Simulation summary

formula; functional; remark; result
amorphous Si86Ba14 oxide; r²SCAN with HSE06's shift; a learned potential made the glass; "calculated optical band gap (Tauc) 6.63 eV; n(633 nm) 1.539"
a-Sn0.62In0.27Ga0.06Si0.05O1.84; r2SCAN; a learned potential made the glass; static dielectric constant ε0 14.5
a-Al0.59Si0.16Ba0.14Y0.11O1.51; r²SCAN with HSE06's shift; a learned potential made the glass; "calculated optical band gap (Tauc) 6.02 eV; n(633 nm) 1.685"
a-Zn0.5Sn0.2Al0.16W0.14O1.56; r2SCAN; a learned potential made the glass; static dielectric constant ε0 12.9
a-Zr0.66Al0.34O1.83; r2SCAN; a learned potential made the glass; static dielectric constant ε0 19.5
amorphous Hf68Ba32 oxide; r2SCAN; a learned potential made the glass; static dielectric constant ε0 16.9
amorphous In42Sn36Zn13Hf9 oxide; r2SCAN; a learned potential made the glass; static dielectric constant ε0 15.1
a-Ge0.15Sb0.47Te0.38; r²SCAN with HSE06's shift; a learned potential made the glass; n(1550 nm) 5.584
amorphous Ge9Se70Te21; r²SCAN with HSE06's shift; a learned potential made the glass; n(1550 nm) 3.058
a-Zn0.79Ga0.21O1.1; r2SCAN; a learned potential made the glass; static dielectric constant ε0 12.2
a-In0.8Zr0.12Hf0.08O1.6; r2SCAN; a learned potential made the glass; static dielectric constant ε0 18.6
a-ZrHfOx (Zr:Hf = 65:35); r2SCAN; a learned potential made the glass; static dielectric constant ε0 23.0
a-Al0.39Si0.31Hf0.21Zr0.09O1.8; r²SCAN+rVV10; a learned potential made the glass; "density 4.592 g/cc; Young modulus 120 GPa; average coordination number of the cations 4.88; average nearest-neighbor bond length 1.880 Å; energy of formation ΔEf -3.26 eV/atom"
amorphous zirconium aluminum oxynitride (Al/(Zr+Al) = 0.23, N/(N+O) = 0.23); r2SCAN; a learned potential made the glass; static dielectric constant ε0 21.6
a-Zr0.32Si0.17Te0.51O2; r²SCAN+rVV10; a learned potential made the glass; "density 4.865 g/cc; Young modulus 57.6 GPa; average coordination number of the cations 4.70; average nearest-neighbor bond length 1.976 Å; energy of formation ΔEf -2.22 eV/atom"
amorphous Si87Ca13 oxynitride with 43% N; r²SCAN+rVV10; a learned potential made the glass; "density 2.722 g/cc; Young modulus 128 GPa; average coordination number of the cations 4.25; average nearest-neighbor bond length 1.826 Å; energy of formation ΔEf -2.12 eV/atom"
a-In0.38Zn0.34Hf0.28O1.47; r²SCAN+rVV10; a learned potential made the glass; "density 7.392 g/cc; Young modulus 109 GPa; average coordination number of the cations 5.34; average nearest-neighbor bond length 2.097 Å; energy of formation ΔEf -2.36 eV/atom"
amorphous silicon scandium oxynitride (Sc/(Si+Sc) = 0.2, N/(N+O) = 0.11); r2SCAN; a learned potential made the glass; per-atom formation energy -2.794 eV/atom
amorphous aluminum zirconium silicon oxynitride (Zr/(Al+Zr+Si) = 0.24, Si/(Al+Zr+Si) = 0.12, N/(N+O) = 0.39); r²SCAN+rVV10; a learned potential made the glass; "density 3.816 g/cc; Young modulus 171 GPa; average coordination number of the cations 4.65; average nearest-neighbor bond length 1.928 Å; energy of formation ΔEf -2.49 eV/atom"
a-Si-N-B-C (28 at.% N, 15 at.% B and 11 at.% C, balance Si, ρ = 2.865 g/cm³); r²SCAN with HSE06's shift; "a learned potential made the glass; this method failed a lab check: refractive index"; n(633 nm) 3.131
amorphous Sn60In20W20 oxide; r²SCAN+rVV10; a learned potential made the glass; "density 6.757 g/cc; Young modulus 109 GPa; average coordination number of the cations 5.79; average nearest-neighbor bond length 2.051 Å; energy of formation ΔEf -1.87 eV/atom"
amorphous silicon magnesium oxynitride (Mg/(Si+Mg) = 0.4, N/(N+O) = 0.46); r²SCAN with HSE06's shift; a learned potential made the glass; "calculated optical band gap (Tauc) 5.00 eV; n(633 nm) 1.795"
a-Ta0.66Zr0.2Lu0.14O2.26; r²SCAN with HSE06's shift; a learned potential made the glass; "calculated optical band gap (Tauc) 4.73 eV; n(633 nm) 2.110"
a-Ge0.28As0.23Se0.49; r²SCAN with HSE06's shift; a learned potential made the glass; n(1550 nm) 2.866